Calculated properties

We ran HSE06 on CsCu₂NbTe₄ (C2) and found that its calculated direct band gap is 1.75 eV.
When ordered CaCd₀.₅Zn₀.₅Ti₂O₆ (Pmmn) is calculated with r²SCANh, the formation enthalpy is -3.03 eV per atom.